Computed values

| Crystal | System | Theory | Remark | Nuclear quadrupole coupling constant C_Q of ¹⁷O [MHz] |
|---|---|---|---|---|
| amorphous oxide of Ga and Zn in the atomic ratio 1:1 | O atom (bonded to 1 Ga and 2 Zn; 3.40 Å from the defect) (the higher in coupling of 2 such) at an O vacancy holding one H (charge -1; as H on metal; the missing O was bonded to 1 Ga and 3 Zn; nearest metals Zn at 1.7 Å, Ga at 1.7 Å, Zn at 1.8 Å, Zn at 2.1 Å and Zn at 3.7 Å) | LAK on r2SCAN geometries | such values missed their lab check; a learned potential made the glass; it may ionize in a larger cell; metals trap two of the electrons | 4.63 |